Computed values

PdGaF6 in P-1 / GGA-PBEsol / mean atomic volume 12.3 A^3/atom
Mo3 S4 Te2 in P-3m1, trigonal / PET-MAD-S 1.6 (machine-learned potential) (remark: doubtful: it includes the strain energy of another functional's geometry) / ΔHf -0.50 eV atom⁻¹